formula	case	functional	remark	result
bilayer of GaSe-type GaInSe2 (Se-Ga-In-Se from the bottom) on ZrSe2 sliding from AbC AbbA to AbC BccB stacking	stacking notation starts at the bottom, capitals mark anions, common in-plane lattice imposed on the layers	r2SCAN+rVV10	not checked against measurements; the shear stress is rough	peak interlayer shear stress (out of AbC AbbA stacking) 393 MPa
bilayer of α-In2Se3-type In2S3 (fourfold side up) on α-In2Se3-type In2S3 (fourfold side down) sliding from AbBcA BcAaB to AbBcA CaBbC stacking	sites labeled bottom to top, uppercase for anions and lowercase for cations	optB86b-vdW	not checked against measurements	peak interlayer shear stress (out of AbBcA BcAaB stacking) 411 MPa
α-In2Se3-type Ga2S3 bilayer with the fourfold sides facing outward, sliding AbBcA BaCcB → AbBcA CbAaC	sites labeled bottom to top, uppercase for anions and lowercase for cations	optB86b-vdW	not checked against measurements	maximum interfacial shear stress between the sliding layers 337 MPa
2L-HfS2 (antiparallel, AbC AcB → AbC BaC sliding)	compressive normal stress of 1 GPa across the layers, letters run bottom to top, capital letters denote anions	rev-vdW-DF2	not checked against measurements	maximum interfacial shear stress between the sliding layers 367 MPa
PtSSe on HfS2 with the Se plane at the interface (Se-Pt-S upward), sliding from AbC AbC to AbC BcA stacking	stacking notation starts at the bottom, capitals mark anions, common in-plane lattice imposed on the layers	LDA	not checked against measurements	maximum restoring shear stress for interlayer sliding away from AbC AbC stacking 627 MPa
a bilayer of SnSSe (S-Sn-Se from the bottom) on GaSe sliding from AbbA BcA to AbbA CaB stacking	sites lettered from the bottom, anions in capitals, strained to a common lattice	LDA	not checked against measurements	peak interlayer shear stress (out of AbbA BcA stacking) 437 MPa
a parallel bilayer of WSi2N4 sliding from AbBcBbA BcCaCcB to AbBcBbA CaAbAaC stacking	sites lettered from the bottom, anions in capitals	optB86b-vdW	not checked against measurements	maximum interfacial shear stress between the sliding layers 481 MPa
a parallel bilayer of WS2 sliding from AbA BcB to AbA CaC stacking	under a vertical pressure of 4 GPa, sites lettered from the bottom, anions in capitals	rev-vdW-DF2	not checked against measurements	maximum interfacial shear stress between the sliding layers 1202 MPa